1. monoclinic SrS<sub>2</sub> [C2/c, #15]: r2SCAN ρ 3.27 g cm⁻³, E<sub>coh</sub> per atom 4.18 eV/atom
2. rhombohedral EuSiF<sub>6</sub> [R-3m, #166]: r2SCAN, with faces that a learned potential relaxed and DFT didn't formation energy of a 5 nm nanoparticle from MLIP-relaxed slabs (no DFT relaxation) -3.701 eV/atom
3. Pb2O(SO4) [C2/m]: r2SCAN ρ 6.95 g cm⁻³, ΔE vs. competing phases -13 meV per atom, E<sub>coh</sub> per atom 4.37 eV/atom [experiment: density 6.92 g/cm³ (298 K)]
4. orthorhombic BaAu(1 1 0) surface [Pnma, #62]: PBE surface energy per unit area 0.45 J/m²
5. cubic GaN, doped with 10^15 cm⁻³ Mg, grown at 1030 °C with anion share 1 and 10^0 bar of hydrogen, annealed at 975 °C: HSE (33% exact exchange) (remark: hydrogen from H2 or its compound with the anion, whichever gives it the lower chemical potential) acceptor transition level relative to the VBM 0.351 eV
6. GaSe with 30% InSe, doped with 10^16.15 cm⁻³ Cd, grown at 510 °C with anion share 1: our DFT code (r2SCAN) (remark: an upper limit) log10(compensating charge concentration [cm^-3]) 12
7. triclinic ordered Ta<sub>0.5</sub>Nb<sub>0.5</sub>ON [P-1, #2]: r2SCAN high-frequency dielectric constant ε<sub>∞</sub> (r2SCAN) 8.67
8. pretulite (ScPO<sub>4</sub>): r2SCAN ρ 3.70 g cm⁻³, ΔE vs. competing phases -152 meV per atom, E<sub>coh</sub> per atom 6.28 eV/atom [experiment: density 3.7 g/cm³ (tetragonal)]
9. trigonal Ag<sub>3</sub>HgZn [P3m1, #156]: r2SCAN theoretical electronic band gap 0.00 eV
10. monoclinic ZnBeAlF<sub>7</sub> [P2<sub>1</sub>/m, #11]: r2SCAN theoretical E<sub>g</sub>^dir 6.54 eV
11. sodium-doped SnO with a dopant concentration of 10^18.85 cm⁻³, annealed at 275 °C after growth at 450 °C, an anion share of 1 and a hydrogen partial pressure of 10^−2.5 bar: our DFT code (r2SCAN) (remark: hydrogen from H2 or its compound with the anion, whichever gives it the lower chemical potential) log10 p (cm^-3) 19.38, solute supersaturation Δμ -0.164 eV
12. tetragonal GdCoP<sub>2</sub> [P4/nmm, #129]: r2SCAN average volume per atom 16.7 Å^3/atom
13. 35 nm of Si with 1×10²¹ cm⁻³ P on 1×10¹⁸ cm⁻³ In, after 0.001 s at 1250 °C: r2SCAN solubility by mass action in a pair-diffusion simulation activated dopant concentration at the surface 33.8 10¹⁹ cm⁻³
14. InP: InP with 2 N added, and 2 In and 1 P removed, structure d3e2cf: our DFT code (PBEsol) energy relative to the starting structure -0.48 eV
15. orthorhombic Be<sub>9</sub>Te<sub>6</sub>Se<sub>2</sub>Br<sub>2</sub> [Pmm2, #25]: r2SCAN+rVV10 magnetic moment 0.00 μB/atom
16. cubic (3C) SiC with aluminum doping of 10^19 cm⁻³, annealed at 1200 °C after growth at 1800 °C, an anion share of 0.5 and a hydrogen pressure of 10^−1 bar: HSE06 defect energies in mass action (remark: hydrogen from H2 or its compound with the anion, whichever gives it the lower chemical potential) log10 p (cm^-3) 18.76, solute supersaturation Δμ -0.526 eV
17. hexagonal Ba<sub>3</sub>ScTe<sub>5</sub> [P6<sub>3</sub>/mcm, #193]: r2SCAN+rVV10 magnetic moment 0.00 μB/atom
18. cubic ordered Cs<sub>0.5</sub>K<sub>0.5</sub>MgF<sub>3</sub> [Fm-3m, #225], gap: HSE06, wavelength: 589, thickness: 500: r2SCAN theoretical E<sub>P</sub> at the smallest direct gap 5.57 eV
19. Si: the Si(001) surface with 1 B and 3 Ge added, and 1 Si removed, structure ffa053: our DFT code (PBEsol) energy relative to the starting structure -0.15 eV
20. YTiSi [P4/nmm]: PBE ΔH<sub>f</sub> -0.68 eV/atom
21. monoclinic ordered WSe<sub>1.5</sub>S<sub>0.5</sub> [P2<sub>1</sub>/m, #11]: r2SCAN+rVV10 ΔH<sub>f</sub> -0.69 eV/atom
22. monoclinic Sr<sub>2</sub>RhTaO<sub>6</sub> [P2<sub>1</sub>/c, #14]: HSE06 theoretical electronic band gap 3.15 eV
23. monoclinic PbThI<sub>6</sub> [P2<sub>1</sub>/m, #11]: r2SCAN+rVV10 ΔH<sub>f</sub> -1.16 eV/atom
24. MoSe2: monolayer MoSe2 with 1 F, 2 Mo, 1 O and 2 H added, structure 0e7599: our DFT code (PBEsol) energy relative to the starting structure -3.81 eV
25. Ti5SbTe2 [I4/mcm], (001) surface: r2SCAN work function φ 3.58 eV
26. tetragonal LaThPbAs [P4/nmm, #129]: r2SCAN average volume per atom 32.0 Å^3/atom
27. Ba5LaBi3 [Fmmm]: PBE magnetic moment 0.00 μB/atom
28. delta-YH<sub>2</sub> [Fm-3m, #225], without spin polarization: r2SCAN ρ 4.29 g cm⁻³, E<sub>coh</sub> per atom 3.73 eV/atom, total density of states (TDOS) at E<sub>F</sub> 0.216 per eV per atom [experiment: YH2 (Fm-3m): density 4.237 g/cm³]
29. orthorhombic Lu<sub>2</sub>ThZrSb<sub>2</sub> [P222<sub>1</sub>, #17]: r2SCAN+rVV10 maximum magnetic moment on an individual atom 0.65 Bohr magnetons, magnetic polarization J 0.00 T, Fermi-level spin polarization magnitude 0.0 %, energy change from FM to the most stable non-FM ordering -26.8 meV per magnetic atom
30. Na/Pb co-doped SnS (Na: 10^19.43 cm⁻³, Pb: 10^19.4 cm⁻³, growth temperature: 200 °C, anion share: 1): VASP (PBEsol with hybrid band edges) log10 p (cm^-3) 19.43, log10 of the solid solubility limit in atoms/cm³ 19.28, solute supersaturation Δμ 0.0315 eV
31. orthorhombic Ca<sub>2</sub>YMg<sub>4</sub>Ge<sub>4</sub>(1 1 0) surface [Immm, #71]: r2SCAN surface energy per unit area 0.89 J/m²
32. α-quartz SiO<sub>2</sub> [P3<sub>2</sub>21, #154]: DD-r2SCANH minimum direct energy gap less the fundamental gap with the dielectric-dependent hybrid DD-r²SCANH 0.31 eV